DFT results

According to hybrid DFT (HSE06), a Br dopant on a F site (Br_F) in a sheet of copper(III) fluoride (1 in 24) (remark: doubtful) has an ionization energy of 10.2 eV.
At the DFT (PBEsol) level, Ti4Ag5Au (Amm2) (remark: doubtful: the cell and its end members may not have kept one structure) shows an energy of mixing from Ti2Au3 and Ti2Ag3 in the I4/mmm structure of -7.037 meV/atom.